Calculated properties

| Formula | Symmetry | System | Method | Remark | Formation enthalpy [eV] |
|---|---|---|---|---|---|
| Ta4Al2CN | P-3m1 | neutral missing N atom, relative to the pure elements, supercell of 32 atoms | r2SCAN+D3(BJ) | - | 2.31 |
| MgGa3 intermetallic | I4/mmm | neutral missing Mg atom, 36-site supercell, μ_Mg at the Mg-rich limit | r²SCAN | - | 0.57 |
| TaPd6Bi intermetallic | P4/mmm | neutral Pd-on-Bi antisite defect, relative to the pure elements, supercell of 32 atoms | PBEsol | - | -0.28 |
| Sr5Pd2Sn intermetallic | Fmmm | neutral missing Sr atom (3-fold site), relative to the pure elements, supercell of 32 atoms | LDA | doubtful: it includes the strain energy of another functional's geometry | 1.83 |
| Ni2Cu7 | P-31m | neutral Ni-on-Cu antisite (next to 6 Cu and 6 Ni), 27-atom cell, Ni-rich | BEEF-vdW | doubtful: it includes the strain energy of another functional's geometry | -0.05 |
| cerium copper silicide (CeCu2Si2) | I4/mmm | neutral missing Cu atom, relative to the pure elements, supercell of 25 atoms | r²SCAN | - | 1.19 |
| ZrCo3Ni3Ge6 | P31m | neutral Co vacancy, 39-atom cell, from the pure elements | HSE06 | doubtful: it includes the strain energy of another functional's geometry | 0.77 |
| NbMo3 intermetallic | P4/mmm | neutral missing Mo atom (next to 8 Mo), 32-site supercell, μ_Nb at the Nb-rich limit | PBEsol | - | 4.15 |
| Hf3Pd4Bi2Sb2 | Fmm2 | neutral Sb vacancy, 33-atom cell, from the pure elements | r²SCAN | - | 4.31 |
| TiMo3S6Se2 | Pmm2 | neutral S-on-Se antisite defect, relative to the pure elements, supercell of 24 atoms | r2SCAN+D3(BJ) | - | -0.44 |
| MgPd4Sb | C2/m | neutral Pd vacancy (next to 3 Mg, 7 Pd and 2 Sb), 36-atom cell, from the pure elements | optB88-vdW | doubtful: it includes the strain energy of another functional's geometry | 0.30 |
| V5Cr intermetallic | Cmmm | neutral vanadium-on-Cr antisite defect, 24-site supercell, μ_Cr at the Cr-rich limit | r²SCAN | - | -0.11 |